Simulation summary

amorphous In-Ga-Zn-O (In:Ga:Zn = 4:1:1), O atom (neighbours In at 2.15 Å (which has 4 O), In at 2.22 Å (5 O), In at 2.27 Å (6 O), In at 2.31 Å (6 O); 2.85 Å from the defect) at an O vacancy with one H 2.9 Å away (charge 0; as H on metal; the missing O was bonded to 3 In and 1 Zn; the metals nearest to the vacant site are In at 2.1 Å, In at 2.2 Å, Zn at 2.3 Å, In at 2.3 Å and In at 3.6 Å)
functional: r2SCAN
remark: a learned potential made the glass; it may ionize in a larger cell; this form is never the stable one in HSE06
s-like net spin within the atom's PAW radius: 0.005 electrons
p contribution to the atom's net spin in its projector augmented-wave (PAW) sphere: 0.045 electrons

a-GaZnO (Ga:Zn = 1:2), Zn atom (bonded to 3 O; to 4 O without the defect; 2.38 Å from the defect) at an O vacancy holding one H (charge +1; as H on metal; the missing O was bonded to 4 Zn; nearest metals Zn at 1.7 Å, Zn at 1.9 Å, Zn at 2.1 Å, Zn at 2.4 Å and Zn at 3.4 Å)
functional: HSE06 on r2SCAN geometries
remark: such values missed their lab check; a learned potential made the glass
electric quadrupole interaction constant C_Q(⁶⁷Zn): 47.5 MHz

bare monoclinic ZrO2(001), surface Zr atom (bonded to 6 O; 0.9 Å below the adsorbate-free surface's top heavy atom) beside reacted EtOH (split into C2H5O (on Zr) and H (on O)), coverage 0.93 per nm²
functional: r2SCAN+rVV10
remark: the surface is metastable, as it has a lower form; other products may be lower
shortest Zr–O bond length: 2.05 Å
max. Zr-O bond distance: 2.24 Å

2H-MoSe₂ (P6₃/mmc, no. 194), interstitial Mn atom
functional: r2SCAN+rVV10
remark: this charge state isn't settled
Q_Bader(Mn), q = 0: 1.06 e

amorphous Ga-Zn oxide (Ga:Zn = 2:1), Zn atom (bonded to 4 O; 3.26 Å from the defect) at an O vacancy holding one H (charge +1; as H on metal; the missing O was bonded to 2 Ga and 1 Zn; nearest metals Ga at 1.7 Å, Zn at 1.8 Å, Ga at 3.0 Å, Zn at 3.3 Å and Ga at 3.5 Å)
functional: r2SCAN
remark: not checked against measurements; a learned potential made the glass; without the cell's charged background, about 0.2 eV higher per unit of positive charge; with the core hole its sign may differ
initial-state contribution to the Zn 1s binding energy shift from the average over Zn atoms in the defect-free film: -0.20 eV
Zn 1s BE shift (initial state only, same atom, defective minus pristine): -0.03 eV

formation of AlF* and N(CH₃)₂* from Al(N(CH₃)₂)F* on the Ni₂Al₃(101̄1) surface terminated by aluminum
functional: RPBE//rev-vdW-DF2
activation energy from the adsorbed reactant: 0.75 eV

O vacancy with added Se near the amorphous Al₂O₃/amorphous InGaZnO₄ interface, within non-crystalline InGaZnO₄, 0.2 Å from interface no. 1
functional: TASK
remark: one site in one model; the glass itself may hold the carrier; its depth differs with its charge; the same calculation in HSE06 missed its lab check
ε(+2/0) − E_VBM, a-InGaZnO₄: 1.54 eV

β-Si₃N₄(0001) with 6.0 Si-H per nm² alongside 6.0 NH per nm², one impact of a neutral 50 eV Ar atom, perpendicular incidence, path 0.10 Å from H lying 0.6 Å above the top and 0.53 Å from N lying 0.2 Å below the top, slab temperature 0 K, at the time of largest force on the projectile
functional: RPBE on r2SCAN geometries
remark: not checked against measurements; one trajectory, not a mean
potential energy change ΔE_pot from the resting slab and far-off projectile: 11.64 eV

elementary step HCOOH* → CHOH* + O* on Ir(211) precovered with 1.6 cyclopentadienyl groups per nm², cell cross-section 1.82 nm^2
functional: rev-vdW-DF2
remark: this method missed its lab check on clean surfaces' barriers; the clean surface's cell may differ in width
difference in gas-referenced transition-state energy between the covered and clean surfaces (covered − clean): 0.03 eV

amorphous In-Ga-Zn-O (In:Ga:Zn = 1:4:1), O atom (neighbours Ga at 1.85 Å (which has 5 O), Ga at 1.86 Å (4 O), Zn at 2.05 Å (5 O), Ga at 2.07 Å (6 O)), pristine structure from quench run 7, 1 eV line broadening, absolute energy scale set by the measured peak of ZnO
functional: r2SCAN with half a core hole
remark: not checked against measurements; a learned potential made the glass
X-ray absorption cross-section σ at O K-edge peak 1 of 5: 1.29 Mb
O K-edge XANES peak height (absolute cross section, 2nd of 5 peaks): 1.18 Mb
absolute height of the 3rd of 5 oxygen K-edge absorption peaks: 0.73 Mb
O K-edge NEXAFS peak height (absolute cross section, 4th of 5 peaks): 0.76 Mb
O K-edge NEXAFS peak height (absolute cross section, 5th of 5 peaks): 0.61 Mb

zinc-blende ZnS (F-43m), Na on Zn's site next to a vacancy of S, charge +1, atom: Zn with 3 S at 2.24 to 2.25 Å, 3.0 Å from the defect
functional: r2SCAN
QTAIM atomic charge of Zn in the ground state: 0.89 e
Zn Bader charge variation ΔQ with respect to the perfect lattice: -0.05 e

zincblende InP (F4̄3m, no. 216), Ta-on-In substitution, M_tot = 0 μ_B at q = +2, M_tot = 1 μ_B at q = +1
functional: HSE06
remark: such values missed their lab check
0 K emission peak width (FWHM) for capture of a CBM electron by the +2 charge state: 0.14 eV
PL FWHM (0 K, hole capture, initial charge +1): 0.14 eV

zincblende GaAs (F4̄3m, no. 216), Si–H defect pair (Si_Ga–Hᵢ), charge +1, spin 1/2, about C3v symmetry, nucleus: H with 1 Si at 1.54 Å and 1 As at 1.86 Å, part of the defect, 1.86 Å from the atom with the most spin
functional: HSE06
remark: this charge is never the stable one
smallest-magnitude principal value of the ¹H hyperfine tensor: 1.48 MHz
¹H principal hyperfine coupling constant (intermediate in magnitude): -63.8 MHz
largest-magnitude eigenvalue of A(¹H): -63.8 MHz

perovskite SrZrO3 with 2 interstitial H and 1 Sr vacancy in 8 formula units, lowest arrangement found, stress-free, space group Pm, pseudocubic axes a ≤ b ≤ c
functional: r2SCAN+rVV10
remark: not checked against measurements; the cell is polar, so this may be a frozen ferroelectric's response; includes local shifts around the defects
polarization estimated from nominal ionic charges: 7.3 μC/cm2

reaction MoO2(acac)2* → MoO(acac)2* + O* on Mo(110) precovered with 1.1 acac per nm², 1.75 nm² cell, acac: acetylacetonate
functional: r2SCAN+rVV10//rev-vdW-DF2
remark: the same calculation in rev-vdW-DF2 missed its lab check on clean surfaces' barriers; the program warned about an electronic state; the saddle has no imaginary mode on a rigid slab; the search may have missed a lower arrangement of the layer
activation energy from the adsorbed reactant: 0.47 eV

anatase TiO₂ co-doped with 1 Nd on Ti and 1 F on O sites per 16 formula units, lowest-energy config. found, stress σ = 0, s.g. P1, ideal anatase axes a ≤ b
functional: PBEsol on r2SCAN+rVV10 geometries
remark: not checked against measurements
mean Z*aa(O): -3.03 e
mean oxygen dynamical effective charge along the b axis: -3.19 e
⟨Z*cc⟩ of O: -2.81 e
mean Z*aa(F): -3.57 e
mean fluorine dynamical effective charge along the b axis: -0.90 e
⟨Z*cc⟩ of F: -0.88 e

gaseous SiMe3(SMe), name: (methanethiolato)trimethylsilane
functional: binary-encounter-Bethe (BEB) theory on G0W0 levels//ωB97X-D3(BJ)
remark: not checked against measurements
kiz (Maxwellian, Te = 2 eV): 6.2e-16 m³/s
kiz (Maxwellian, Te = 3 eV): 4.8e-15 m³/s
kiz (Maxwellian, Te = 5 eV): 3e-14 m³/s
kiz (Maxwellian, Te = 10 eV): 1.5e-13 m³/s

clean wz-ZnO(101̄0) surface, C atom (in C6H14N; bonded to 3 H and C; one of 4 alike) of the adsorbed product of the step SiH3* → SiH2* + H* (earlier: SiH3(NiPr2) dissociates at its bond to NiPr2), adsorbed at an areal density of 0.75/nm²
functional: PBEsol ΔSCF on r2SCAN+rVV10 geometries
remark: not checked against measurements; the product may have lower forms
C 1s binding energy shift relative to C bonded to 3 H and C in gas-phase SiH₃(NiPr₂): -1.05 eV

diamond cubic Si, Zn–Co defect pair (Zn_Si–Coᵢ), charge 0, spin 1/2, about Cs symmetry, nucleus: Si with 4 Si at 2.36 to 2.39 Å and 1 Co at 2.81 Å, 2.81 Å from the atom with the most spin, mean of 2 alike
functional: PBEsol on HSE06 geometries
remark: the ground state is unsure; may be spin-contaminated; the isotropic part lacks core polarization
isotropic hyperfine interaction with the ²⁹Si nucleus: -17.7 MHz
²⁹Si anisotropic hyperfine parameter b (with A∥ = a + 2b): 1.73 MHz

A-La₂O₃, Hf–Zr defect pair (Hf_La–Zr_La), charge +1, spin 1/2, about Cs symmetry, nucleus: La with 7 O at 2.39 to 2.83 Å, 5.09 Å from the atom with the most spin
functional: PBEsol on HSE06 geometries
remark: this charge is never the stable one; the isotropic part lacks core polarization
¹³⁹La isotropic hyperfine coupling constant: -4.72 MHz
axial component T of the ¹³⁹La A-tensor (A∥ = a_iso + 2T): 2.80 MHz

B_Si–H complex near the Si(001)/HfO₂ interface, depth 0.0 Å into a-HfO₂ above interface 1, the upper Si(001) face
functional: HISS
remark: one site in one model; shallow levels aren't counted; the passivant doesn't stay bonded at the defect; includes a wider rearrangement of the stack
thermodynamically stable charge state with the Fermi level at the Si valence band maximum: 2 e
equilibrium charge state at EF = EC in Si: 0.00 e

HfO₂ (Pca2₁, no. 29), Ti–O defect pair (Ti_Hf–Oᵢ), q = +2, 3-coordinate O site, point group C1
functional: RPBE at r2SCAN's lattice
shortest O–O bond length at the defect: 1.462 Å
bond length O–O, 2nd shortest at the defect: 1.494 Å

ferroelectric Pca2_1 ZrO₂(001) film sandwiched between W(110) electrodes under short-circuit conditions, 8 cation planes thick, bcc W strained to fit the film, abrupt single-domain model, polarization counted from cubic fluorite, with 1/2 O removed for each outermost cation at its top interface
functional: RPBE on r2SCAN+rVV10 geometries
remark: not checked against measurements; such voltages were far off in lab checks, mostly with the wrong sign
(φn^top − φn^bottom)/e at zero displacement field: -0.31 V

HCOO adsorbed on Rh(211) precovered with 1.7 acac per nm², 1.78 nm² cell, acac: acetylacetonate
functional: rev-vdW-DF2
shortest O–Rh bond length between adsorbate and surface: 2.07 Å
O–C bond length in the adsorbate: 1.27 Å
C–H bond length in the adsorbate: 1.11 Å